We ran r2SCAN+SOC on B3CY2 in Imm2, no. 44 and found that its formation energy per atom is -0.5 eV/atom. We ran rVV10 on Ge2MgO4Sn in I4mm, no. 107 and found that its formation energy per atom is -1.6 eV/atom. When AlBiCu2OSe3 in P1, no. 1 is calculated with HSE, the formation energy per atom is -0.7 eV/atom. When AlGa11 in Cm is calculated with r²SCAN, the formation energy per atom is 0.1 eV/atom. We ran r²SCAN on Ir2O6Sr in P-31m, no. 162 (remark: doubtful) and found that its formation energy per atom is -1.4 eV/atom. When LaCuRhGe2 in I-4m2 is calculated with GGA-PBEsol, the formation energy per atom is -0.7 eV/atom. When Al4AsIn2P3Sb2 in C2, no. 5 is calculated with PET-OMat-S+D3(BJ) (machine-learned potential), the formation energy per atom is -0.2 eV/atom. We ran SG4 on As3SbSn2Zn2 in C2, no. 5 and found that its formation energy per atom is -0.1 eV/atom. When AuCuGaInSe3Te in P1, no. 1 is calculated with PET-OMat-S (machine-learned potential), the formation energy per atom is -0.3 eV/atom. We ran HSE on NiGeN2 in P63/mmc and found that its formation energy per atom is 0.6 eV/atom. We ran AM05+SOC on Ge4Pb7Sn in P3m1, no. 156 and found that its formation energy per atom is 0.2 eV/atom. We ran HSE on WPt2 in I4/mmm and found that its formation energy per atom is -0.3 eV/atom.